NbZr$_{2}$CN$_{2}$ in I4mm / PET-OMat-S (machine-learned potential) / lowest zone-center optical phonon frequency (negative if imaginary): 155.2 cm⁻¹
ordered NiSi$_{0.25}$Ge$_{0.75}$ in Cm / MACE-MPA-0 (machine-learned potential) / lowest zone-center optical phonon frequency (negative if imaginary): 90.05 cm⁻¹
SnPdSb$_{2}$ in R3m / PET-OMat-S (machine-learned potential) / lowest zone-center optical phonon frequency (negative if imaginary): 26.36 cm⁻¹
AlScO$_{3}$ in P6$_{3}$/mmc / MACE-MPA-0+D3(BJ) (machine-learned potential) / lowest zone-center optical phonon frequency (negative if imaginary): 134.2 cm⁻¹
ordered Mg$_{0.5}$Zn$_{0.5}$O in P3m1 / DFT-PBEsol / lowest zone-center optical phonon frequency (negative if imaginary): 65.06 cm⁻¹ / mean clamped-ion dielectric constant: 3.821 / directionally averaged long-wavelength refractive index: 1.955
InSc$_{2}$YN$_{4}$ in P4mm / DFT-PBE / lowest zone-center optical phonon frequency (negative if imaginary): 104.3 cm⁻¹
ordered W$_{0.5}$Mo$_{0.5}$S$_{2}$, ultrathin sheet, biaxial strain ε$_{∥}$ = +1% / Stillinger-Weber (force field) / lowest zone-center optical phonon frequency (negative if imaginary): 140.7 cm⁻¹
α-NaOH in Cmcm, -3% uniaxial strain along [010] / DFT-PBE / lowest zone-center optical phonon frequency (negative if imaginary): -279.2 cm⁻¹